Calculated properties

Sc6Ru5Al in Immm; DFT-r2SCAN; formation energy -0.61 eV/atom
Ag₃RhLa₄ in No. 123; DFT-r2SCAN; real part of the relative permittivity at 633 nm 1.8; imaginary part of the dielectric function at 633 nm 13
FeNi2Pt3 in Cmmm; DFT-r2SCAN; mean atoms-in-molecules (AIM) charge on Fe 0.92 e; mean atoms-in-molecules (AIM) charge on Ni 0.36 e; mean atoms-in-molecules (AIM) charge on Pt -0.55 e
Chevrel Mo₆LiSe₈; DFT-r2SCAN; mean Bader atomic volume of lithium 4.6 Å³; mean Bader atomic volume of molybdenum 14.0 Å³; mean Bader atomic volume of selenium 28.1 Å³
GeSi in No. 4; DFT-r2SCAN; stiffness matrix element C46 0.1 GPa
RhPtO₄ in No. 10; DFT-r2SCAN (remark: metallic, and in good metals electrons carry most of the heat); K/G 2.36; longitudinal elastic wave velocity (vl) 6.16 km s⁻¹; vt 3.20 km s⁻¹; Debye sound velocity vD 3.59 km s⁻¹; T_Debye 486 K; glass limit of κ_lat 1.5 W m⁻¹ K⁻¹
Zn₃Cu₂Zr in No. 194; DFT-r2SCAN; imaginary dielectric function ε2 (interband only) at 3 eV 16; imaginary dielectric function ε2 (interband only) at 5 eV 11
Al₂PtIrCa in No. 129; DFT-r2SCAN; number of electrons in occupied 5d states per Ir atom 8.3; barycentre of the filled part of the Ir 5d band referenced to the Fermi energy -2.64 eV; number of electrons in occupied 5d states per Pt atom 9.2; barycentre of the filled part of the Pt 5d band referenced to the Fermi energy -3.93 eV; number of electrons in occupied 3p states per Al atom 2.2; barycentre of the filled part of the Al 3p band referenced to the Fermi energy -3.48 eV
Na₄GeO₃ in No. 9; r²SCAN shifted to the HSE06 gap; index of refraction for b-polarized light (589 nm) 1.92; refractive index at 589 nm in a direction 24° from the a axis 1.93; index of refraction at 589 nm for light polarized 44° from the c-axis 1.96
WTaO₆ in No. 225; DFT-r2SCAN; ωp 2.28 eV; r.m.s. Fermi speed 3.01 ×10⁵ m/s; resistivity–mean free path product (ρλ) 29.0 ×10⁻¹⁶ Ω m²; transport spin polarization -100 %
MnBa₃Sb₂O₉ in No. 15, 121Sb Mössbauer parameters; DFT-r2SCAN; Sb IS vs. InSb 7.29 mm/s; Sb Mössbauer quadrupole coupling constant e²qQ -0.91 mm/s; principal component of the electric field gradient at the antimony site 2.08 ×10²¹ V/m²; Sb quadrupolar asymmetry parameter ηQ 0.44
Ga₄Cu₄La₃ in No. 71; DFT-r2SCAN; free-carrier plasma energy without interband screening 3.73 eV; smallest principal value of unscreened ħω_p 2.85 eV; lowest plasmon energy 12.85 eV; LSPR quality factor −ε′/ε″ (λ = 633 nm) 0.40; solar absorptivity of the opaque material 40 %; luminous transmittance T_lum for a 10 nm thin film 39 %
ZrTa3 in Cmmm; DFT-r2SCAN; real part of the relative permittivity at 633 nm -7.9; imaginary part of the dielectric function at 633 nm 7.5
SnCu₂AgTe₄ in No. 121; r²SCAN+rVV10; closest Cu–Te contact distance 2.55 Å; closest Ag–Te contact distance 2.73 Å; closest Sn–Te contact distance 2.79 Å
Ta2ReBe2 in P4/mbm; DFT-r2SCAN; real part of the relative permittivity at 633 nm 8.5; imaginary part of the dielectric function at 633 nm 25
Ni₃Sb₄O₆F₆ in No. 217; r²SCAN+U; Sb quadrupolar coupling constant CQ (absolute value) 510 MHz; highest ν_NQR(Sb) 153 MHz; principal component of the electric field gradient at the oxygen site 9.52 ×10²¹ V/m²; O quadrupolar asymmetry parameter ηQ 0.83; O quadrupolar coupling constant CQ (absolute value) 5.90 MHz; highest ν_NQR(O) 1.60 MHz